Compound & Space group & System & Functional & Remark & Result \\
\hline
SrZnSi & P6$_3$/mmc & geometry optimized at the r²SCAN level & r2SCAN + Boltzmann transport with a constant relaxation time & this method missed its lab check on Hall coefficients for a constant mean free path; the mean Hall coefficient's sign depends on the scattering that is assumed; may not be converged; so anisotropic that a polycrystal's value can lie far from the mean & ordinary low-field Hall coefficient R$_H$ for B ∥ a at 295 K (negative for electrons) 30.3 ×10⁻¹⁰ m³/C; low-field ordinary Hall coeff. (295 K, B ∥ c, n-type negative) 87.9 ×10⁻¹⁰ m³/C; ordinary Hall coefficient R$_0$ in the weak-field limit at 295 K, averaged over directions (negative for electron-like carriers) 49.5 ×10⁻¹⁰ m³/C \\
a shorted capacitor of wurtzite Al0.67Sc0.33N (0001) between N-ended WN(0001) electrodes & - & 8 cation planes thick, ordered alloy with zigzag chains of the rarer cation, NiAs-type WN strained to fit the film, abrupt single-domain model, at the interface that the polarization points away from & r2SCAN+rVV10 & not checked against measurements; an electrode reconstructed & areal density of N(film)–N(electrode) contacts 7.2 per nm²; min. N–N contact length, film to electrode 1.43 angstrom; avg. film-to-electrode N–N contact length 1.43 angstrom; areal number density of film Sc to electrode N contacts 3.6 per nm²; shortest contact distance between film Sc and electrode N atoms 2.16 angstrom; mean contact distance between the film's scandium and the electrode's nitrogen atoms 2.16 angstrom \\